DFT results

According to DFT-r2SCAN, an In atom (bonded to 4 O; 3.32 Å from the defect) at interstitial H (charge -1; as a hydroxyl; nearest metals In at 2.5 Å, Zn at 2.6 Å, In at 2.8 Å, Zn at 2.8 Å and Zn at 2.8 Å) in a-InGaZnO4 (low density, 4.75 g/cc) (remark: such values missed their lab check, which had only other elements; a learned potential made the glass; metals trap two of the electrons, and in HSE06 such forms are almost never as stable as charge +1; includes a lasting rearrangement of the glass) has a ¹¹⁵In quadrupole coupling C_Q (eQV_zz/h) of 381 MHz and an asymmetry parameter of the nuclear quadrupole interaction of 0.20.
At the LAK on r²SCAN geometries level, an In atom (bonded to 4 O; to 5 O without the defect; 2.13 Å from the defect) at an O vacancy (charge +2; the missing O was bonded to 2 In and 1 Ga; nearest metals In at 2.1 Å, In at 2.2 Å, Ga at 2.2 Å, In at 3.2 Å and In at 3.9 Å) in non-crystalline In–Ga–Zn oxide with [In]:[Ga]:[Zn] = 4:1:1 (remark: such values missed their lab check, which had only other elements; a learned potential made the glass) shows a ¹¹⁵In quadrupole coupling C_Q (eQV_zz/h) of 292 MHz.
At the LAK on r²SCAN geometries level, an In atom (neighbours O at 2.08, 2.19, 2.21, 2.23 and 2.48 Å; H at 1.82 Å; nearest metal In at 3.29 Å; 1.82 Å from the defect) at interstitial H (charge -1; as H on metal; nearest metals In at 1.8 Å, In at 2.0 Å, In at 3.1 Å, In at 3.4 Å and In at 3.4 Å) in am-In2O3 (remark: such values missed their lab check, which had only other elements; a learned potential made the glass; usually not the lowest form at this charge; includes a lasting rearrangement of the glass) shows a ¹¹⁵In quadrupole coupling C_Q (eQV_zz/h) of -320 MHz and an asymmetry parameter of the nuclear quadrupole interaction of 0.82.
At the r²SCAN with semicore states level, an In atom (bonded to 5 O at 2.09 to 2.22 Å) in amorphous InZnO_x (In/Zn = 1/1) (defect-free, melt-quenched sample 1) (remark: such values missed their lab check, which had only other elements; a learned potential made the glass; the sign means little, as η is near 1) shows a ¹¹⁵In quadrupole coupling C_Q (eQV_zz/h) of 205 MHz.
At the DFT-r2SCAN level, an In atom (with a share of the trapped electrons; neighbours O at 2.12, 2.18, 2.20 and 2.33 Å; nearest metal In at 2.98 Å; 1.92 Å from the defect) at an O vacancy (charge 0; the missing O was bonded to 4 In; nearest metals In at 1.7 Å, In at 1.9 Å, In at 2.4 Å, In at 2.7 Å and In at 3.6 Å) in non-crystalline In–Ga–Zn oxide with [In]:[Ga]:[Zn] = 2:1:1 (remark: such values missed their lab check, which had only other elements; a learned potential made the glass; the sign means little, as η is near 1) shows a ¹¹⁵In quadrupole coupling C_Q (eQV_zz/h) of 129 MHz and an asymmetry parameter of the nuclear quadrupole interaction of 0.96.
According to DFT-r2SCAN, an In atom (neighbours O at 2.09, 2.14, 2.14, 2.19 and 2.28 Å; nearest metal In at 3.03 Å; 3.03 Å from the defect) at interstitial H (charge +1; as a hydroxyl; nearest metals In at 2.6 Å, In at 2.7 Å, In at 2.7 Å, In at 3.0 Å and Ga at 3.0 Å) in amorphous InGaO_x (In/Ga = 1/1) (remark: such values missed their lab check, which had only other elements; a learned potential made the glass; includes a lasting rearrangement of the glass) has a ¹¹⁵In quadrupole coupling C_Q (eQV_zz/h) of 258 MHz and an asymmetry parameter of the nuclear quadrupole interaction of 0.58.
According to HSE06 on r²SCAN geometries, an In atom (bonded to 5 O at 2.09 to 2.24 Å) in amorphous In-Ga-Zn oxide (In:Ga:Zn = 2:1:2) (defect-free, quenched sample 3) (remark: such values missed their lab check, which had only other elements; a learned potential made the glass) has a ¹¹⁵In quadrupole coupling C_Q (eQV_zz/h) of -175 MHz.
At the LAK on r²SCAN geometries level, an In atom (bonded to 5 O; 3.97 Å from the defect) at an O vacancy (charge +2; the missing O was bonded to 2 In and 2 Zn; nearest metals Zn at 2.2 Å, In at 2.4 Å, In at 2.5 Å, Zn at 2.7 Å and Ga at 3.4 Å) in non-crystalline In–Ga–Zn oxide with [In]:[Ga]:[Zn] = 3:1:1 (remark: such values missed their lab check, which had only other elements; a learned potential made the glass; the sign means little, as η is near 1) shows a ¹¹⁵In quadrupole coupling C_Q (eQV_zz/h) of -147 MHz.
According to LAK on r²SCAN geometries, an In atom (bonded to 6 O; 3.26 Å from the defect) at interstitial H (charge -1; as H on metal; nearest metals Ga at 1.8 Å, In at 1.8 Å, Zn at 2.9 Å, In at 3.0 Å and In at 3.3 Å) in non-crystalline In–Ga–Zn oxide with [In]:[Ga]:[Zn] = 3:1:2 (remark: such values missed their lab check, which had only other elements; a learned potential made the glass; usually not the lowest form at this charge; the sign means little, as η is near 1) has a ¹¹⁵In quadrupole coupling C_Q (eQV_zz/h) of 333 MHz.
According to LAK on r²SCAN geometries, an In atom (bonded to 5 O; to 6 O without the defect; 2.32 Å from the defect) at an O vacancy holding one H (charge +1; as H on metal; the missing O was bonded to 4 In; nearest metals In at 2.2 Å, In at 2.2 Å, In at 2.3 Å, In at 2.3 Å and In at 3.4 Å) in non-crystalline In–Ga–Zn oxide with [In]:[Ga]:[Zn] = 10:1:1 (remark: such values missed their lab check, which had only other elements; a learned potential made the glass) has a ¹¹⁵In quadrupole coupling C_Q (eQV_zz/h) of 272 MHz.
At the HSE06 on r²SCAN geometries level, an In atom (with a share of the trapped electrons; neighbours O at 2.08, 2.12, 2.17 and 2.17 Å; nearest metal Ga at 2.77 Å; 2.55 Å from the defect) at an O vacancy holding one H (charge -1; as H on metal; the missing O was bonded to 1 In and 2 Zn; nearest metals Zn at 1.9 Å, Zn at 1.9 Å, In at 2.5 Å, Zn at 3.0 Å and Ga at 3.1 Å) in amorphous In-Ga-Zn oxide (In:Ga:Zn = 1:1:4) (remark: such values missed their lab check, which had only other elements; a learned potential made the glass; metals trap two of the electrons, and in HSE06 such forms are almost never as stable as charge +1; includes a lasting rearrangement of the glass) shows a ¹¹⁵In quadrupole coupling C_Q (eQV_zz/h) of 171 MHz and an asymmetry parameter of the nuclear quadrupole interaction of 0.10.
At the LAK on r²SCAN geometries level, an In atom (bonded to 6 O at 2.04 to 2.42 Å) in amorphous InGaO_x (In/Ga = 3/1) (defect-free, melt-quenched sample 3) (remark: such values missed their lab check, which had only other elements; a learned potential made the glass) shows a ¹¹⁵In quadrupole coupling C_Q (eQV_zz/h) of -278 MHz.
According to HSE06 on r²SCAN geometries, an In atom (bonded to 5 O at 2.07 to 2.15 Å) in amorphous InZnO_x (In/Zn = 1/5) (defect-free, melt-quenched sample 2) (remark: such values missed their lab check, which had only other elements; a learned potential made the glass) has a ¹¹⁵In quadrupole coupling C_Q (eQV_zz/h) of 128 MHz.
At the HSE06 on r²SCAN geometries level, an In atom (bonded to 5 O at 2.04 to 2.20 Å) in amorphous In-Ga-Zn oxide (In:Ga:Zn = 5:1:6) (defect-free, quenched sample 4) (remark: such values missed their lab check, which had only other elements; a learned potential made the glass) shows a ¹¹⁵In quadrupole coupling C_Q (eQV_zz/h) of -149 MHz.
At the DFT-r2SCAN level, an In atom (bonded to 6 O at 2.08 to 2.34 Å) in non-crystalline In–Ga–Zn oxide with [In]:[Ga]:[Zn] = 4:2:3 (defect-free, melt-quenched sample 4) (remark: such values missed their lab check, which had only other elements; a learned potential made the glass; the sign means little, as η is near 1) shows a ¹¹⁵In quadrupole coupling C_Q (eQV_zz/h) of 199 MHz and an asymmetry parameter of the nuclear quadrupole interaction of 0.90.
At the DFT-r2SCAN level, an In atom (bonded to 6 O; 3.25 Å from the defect) at an O vacancy (charge +2; the missing O was bonded to 3 In; nearest metals In at 2.2 Å, In at 2.2 Å, In at 2.8 Å, In at 3.3 Å and In at 3.6 Å) in amorphous InZnO_x (In/Zn = 2/1) (remark: such values missed their lab check, which had only other elements; a learned potential made the glass; includes a lasting rearrangement of the glass) shows a ¹¹⁵In quadrupole coupling C_Q (eQV_zz/h) of -229 MHz and an asymmetry parameter of the nuclear quadrupole interaction of 0.18.
At the r²SCAN with semicore states level, an In atom (bonded to 5 O at 2.06 to 2.24 Å) in non-crystalline In–Ga–Zn oxide with [In]:[Ga]:[Zn] = 2:2:1 (defect-free, melt-quenched sample 2) (remark: such values missed their lab check, which had only other elements; a learned potential made the glass) shows a ¹¹⁵In quadrupole coupling C_Q (eQV_zz/h) of 267 MHz.
At the DFT-r2SCAN level, an In atom (bonded to 5 O; 3.14 Å from the defect) at an O vacancy holding one H (charge +1; as H on metal; the missing O was bonded to 2 In and 2 Zn; nearest metals Zn at 1.8 Å, In at 2.1 Å, In at 2.3 Å, Zn at 2.5 Å and In at 3.1 Å) in non-crystalline In–Ga–Zn oxide with [In]:[Ga]:[Zn] = 1:1:2 (remark: such values missed their lab check, which had only other elements; a learned potential made the glass) shows a ¹¹⁵In quadrupole coupling C_Q (eQV_zz/h) of -187 MHz and an asymmetry parameter of the nuclear quadrupole interaction of 0.49.
According to LAK on r²SCAN geometries, an In atom (with a share of the trapped electrons; neighbours O at 2.21, 2.21, 2.22, 2.22 and 2.27 Å; nearest metal In at 2.84 Å; 2.5 Å from the defect) at an O vacancy holding one H (charge -1; as H on metal; the missing O was bonded to 3 In and 1 Zn; nearest metals In at 1.9 Å, Zn at 2.3 Å, In at 2.3 Å, In at 2.5 Å and In at 3.7 Å) in non-crystalline In–Ga–Zn oxide with [In]:[Ga]:[Zn] = 5:1:3 (remark: such values missed their lab check, which had only other elements; a learned potential made the glass; it may ionize in a larger cell; metals trap two of the electrons, and in HSE06 such forms are almost never as stable as charge +1) has a ¹¹⁵In quadrupole coupling C_Q (eQV_zz/h) of 82 MHz and an asymmetry parameter of the nuclear quadrupole interaction of 0.84.